Computed values

## near-interfacial V_O defect containing 2 added H atoms, a-Al2O3 on a-InGaZnO4, z = 2.5 Å into amorphous InGaZnO4, with z = 0 at interface 2
r2SCAN results
remark: one site in one model; includes a wider rearrangement of the stack; not checked against measurements
energy required to remove 2 H as free atoms, with EF at the CBM of amorphous InGaZnO4: 6.00 eV

## an O vacancy with added 2 H near the interface of amorphous Al2O3 on amorphous InGaZn4O7, 0.7 Å into the amorphous Al2O3 from interface 1
r2SCAN results
remark: one site in one model; includes a wider rearrangement of the stack; a lower structure may be missing; the passivant doesn't stay bonded at the defect; not checked against measurements
total detachment energy of 2 H to free atoms, Fermi level at the valence band edge of amorphous InGaZn4O7: 8.56 eV
passivation energy gain relative to 2 free H atoms (positive = bound), for a midgap Fermi level in a-InGaZn4O7: 7.24 eV
energy required to remove 2 H as free atoms, with EF at the CBM of amorphous InGaZn4O7: 5.92 eV